Calculated properties

PET-OMAD-S (machine-learned potential) predicts that ordered CaY2Hf0.5Ti0.5P4 [C2/m] has a transverse speed of sound in a polycrystal of 3.567 km/s and an elastic Debye temperature of 428.6 K.
PET-OMat-S (machine-learned potential) gives cobalt at the nickel position (Co_Ni) (next to 4 Fe and 8 Ni) in Ni5Pt4Fe4 [P-1] (1 in 10) a substitution energy of 0.05 eV.
MS-PBEl predicts that GaPdF6(010) surface [P-1] (11.2 Å film) has a density of states within about 0.2 eV of the Fermi level of 0.464 states/eV per atom.
r²SCAN gives sulfur at the arsenic position (S_As) in K4Na2AsBi [P-6m2] (1 in 4) (remark: doubtful) a net spin moment of the cell of 0.500 μB and a largest spin moment on one atom of 0.012 μB.
GGA-PBEsol predicts that PtIr(10-11) surface [R-3m] (9.5 Å film) has a work function of 5.61 eV.
r2SCAN+D3(BJ) gives a two-dimensional crystal of ordered W0.6Mo0.4SSe [Cm] (1 layer) a calculated band gap of 1.72 eV.
r²SCAN predicts that neutral interstitial barium (Ba_i) in Sn2TaBa3O9 [P4/mmm] (30-atom cell) has a density of states within about 0.4 eV of the Fermi level of 0.206 states/eV per atom.
HISS predicts that AgSrBa2(11-20) surface [R3m] (9.0 Å film) has a density of states within about 0.2 eV of the Fermi level of 1.185 states/eV per atom.
PBEsol+DMFT gives Sn5GaFe10 [Immm] a largest lasting moment of a d shell in the paramagnet of 2.311 μB and a largest instantaneous moment of a d shell of 2.568 μB.
r2SCAN+rVV10 gives zinc at the aluminum position (Zn_Al) in lithium aluminum telluride [I-42d] (1 in 10) a substitution energy of 1.46 eV.
r2SCAN+rVV10 gives a neutral manganese monovacancy (V_Mn) in WMn3O6 [R-3] (40-atom cell, from the pure elements) (remark: not the ground state) a formation energy of 2.34 eV.
r2SCAN+SOC predicts that neutral vanadium on the germanium site (6-fold site) in V10Ge7 [P-31m] (34-atom cell) has a density of states within about 0.4 eV of the Fermi level of 0.738 states/eV per atom.